zinc hafnium oxide (ZnHfO3) (R3c) by DFT-r2SCAN => static dielectric constant ε0 27.9